a two-atom system of uncharged Li and Ir in free space (lowest-energy spin-unrestricted solution found) was studied in scalar-relativistic r2SCAN, where its expectation value of S² at a separation of 1.5 Å equals 2.02, its expectation value of S² at a separation of 1.6 Å equals 2.02, its expectation value of S² at a separation of 1.8 Å equals 2.01 and its expectation value of S² at a separation of 2 Å equals 2.01.
Within scalar-relativistic r2SCAN, a two-atom system of uncharged Kr and I in free space (lowest-energy spin-unrestricted solution found) is found to have an expectation value of S² at a separation of 3.5 Å of 0.75.
Within scalar-relativistic r2SCAN, a two-atom system of uncharged Co and Cd in free space (lowest-energy spin-unrestricted solution found) is found to have an expectation value of S² at a separation of 0.7 Å of 0.77, an expectation value of S² at a separation of 0.8 Å of 0.78, an expectation value of S² at a separation of 0.9 Å of 1.17, an expectation value of S² at a separation of 1 Å of 1.93, an expectation value of S² at a separation of 1.1 Å of 3.77 and an expectation value of S² at a separation of 1.2 Å of 0.98.
an isolated pair of neutral N and Ru atoms (lowest electronic state found, spin-unrestricted) was studied in scalar-relativistic r2SCAN, where its expectation value of S² at a separation of 0.15 Å equals 3.75, its expectation value of S² at a separation of 0.2 Å equals 0.75, its expectation value of S² at a separation of 0.25 Å equals 0.75, its expectation value of S² at a separation of 0.3 Å equals 0.75, its expectation value of S² at a separation of 0.35 Å equals 0.75 and its expectation value of S² at a separation of 0.4 Å equals 0.76.
Within scalar-relativistic r2SCAN, a two-atom system of uncharged Ne and Lu in free space (lowest-energy spin-unrestricted solution found) is found to have an expectation value of S² at a separation of 3.25 Å of 0.89.
a two-atom system of uncharged Ne and K in free space (lowest-energy spin-unrestricted solution found) was studied in scalar-relativistic r2SCAN, where its expectation value of S² at a separation of 1.5 Å equals 0.75, its expectation value of S² at a separation of 1.6 Å equals 0.75, its expectation value of S² at a separation of 1.8 Å equals 0.75, its expectation value of S² at a separation of 2 Å equals 0.75, its expectation value of S² at a separation of 2.2 Å equals 0.75 and its expectation value of S² at a separation of 2.4 Å equals 0.75.
Within scalar-relativistic r2SCAN, a two-atom system of uncharged Sc and Ba in free space (lowest-energy spin-unrestricted solution found) is found to have an expectation value of S² at a separation of 2 Å of 3.78, an expectation value of S² at a separation of 2.2 Å of 3.83, an expectation value of S² at a separation of 2.4 Å of 3.80 and an expectation value of S² at a separation of 2.6 Å of 3.91.
Within scalar-relativistic r2SCAN, a two-atom system of uncharged Ni and As in free space (lowest-energy spin-unrestricted solution found) is found to have an expectation value of S² at a separation of 1.2 Å of 3.76, an expectation value of S² at a separation of 1.3 Å of 3.76, an expectation value of S² at a separation of 1.4 Å of 0.76, an expectation value of S² at a separation of 1.5 Å of 0.76, an expectation value of S² at a separation of 1.6 Å of 0.76 and an expectation value of S² at a separation of 1.8 Å of 0.77.
a two-atom system of uncharged Sr and Mo in free space (lowest-energy spin-unrestricted solution found) was studied in scalar-relativistic r2SCAN (remark: the basis may hold a barely bound electron too tightly), where its expectation value of S² at a separation of 0.35 Å equals 1.00.
a two-atom system of uncharged B and Mg in free space (lowest-energy spin-unrestricted solution found) was studied in scalar-relativistic r2SCAN, where its expectation value of S² at a separation of 1.3 Å equals 3.75, its expectation value of S² at a separation of 1.4 Å equals 3.76, its expectation value of S² at a separation of 1.5 Å equals 3.76, its expectation value of S² at a separation of 1.6 Å equals 3.77, its expectation value of S² at a separation of 1.8 Å equals 3.78 and its expectation value of S² at a separation of 2 Å equals 1.31.
an isolated pair of neutral K and Co atoms (lowest electronic state found, spin-unrestricted) was studied in scalar-relativistic r2SCAN, where its expectation value of S² at a separation of 0.2 Å equals 2.01, its expectation value of S² at a separation of 0.25 Å equals 2.00, its expectation value of S² at a separation of 0.3 Å equals 2.01, its expectation value of S² at a separation of 0.35 Å equals 2.01, its expectation value of S² at a separation of 0.4 Å equals 2.01 and its expectation value of S² at a separation of 0.45 Å equals 2.01.
Within scalar-relativistic r2SCAN, an isolated pair of neutral O and Se atoms (lowest electronic state found, spin-unrestricted) is found to have an expectation value of S² at a separation of 1 Å of 2.01, an expectation value of S² at a separation of 1.1 Å of 2.01, an expectation value of S² at a separation of 1.2 Å of 2.01, an expectation value of S² at a separation of 1.3 Å of 2.01, an expectation value of S² at a separation of 1.4 Å of 2.01 and an expectation value of S² at a separation of 1.5 Å of 2.01.